Simulation summary

formula  symmetry  theory  formation energy per atom [eV atom⁻¹]
Li3AlP2  Ibam, #72  r2SCAN  -0.86